Computed values

Calculations on Mo growth on Mo(110) by thermal ALD, half-cycle A: MoOCl3, half-cycle B: CH3CH2OH (doses: 10 Pa for 2 s then 100 Pa for 10 s, with 5 s purges) with a mean-field microkinetic model on rev-vdW-DF2 (worse than guessing on published processes) (remark: this model missed its lab check; saturation is unsure, as dense layers rebuild the surface; by-products leave only because the model's crowding weakens their binding; unlimited, CVD-like growth from an endless supply of gas) yield a net Mo growth per cycle (400 °C) of 0.18 atoms/nm².
With a mean-field microkinetic model on optB88-vdW//rev-vdW-DF2 (worse than guessing on published processes), we obtain for MoOCl4/SiH4/H2 thermal ALD of MoSi2 (dosed in that order) on Si-terminated t-MoSi2(112) (t = tetragonal) (doses: 10 Pa for 2 s then 100 Pa for 10 s then 100 Pa for 10 s, with 5 s purges) (remark: this model missed its lab check; some by-products' volatility is assumed; saturation is unsure, as dense layers rebuild the surface; no growth of MoSi2, with solid SiO2 favoured; that may be false, as this functional puts deposition too far uphill) a net Mo growth per cycle (100 °C) of 0.00 atoms/nm², a net Si growth per cycle (100 °C) of 0.00 atoms/nm², a net Mo growth per cycle (200 °C) of 0.00 atoms/nm², a net Si growth per cycle (200 °C) of 0.00 atoms/nm², a net Mo growth per cycle (300 °C) of 0.00 atoms/nm² and a net Si growth per cycle (300 °C) of 0.00 atoms/nm².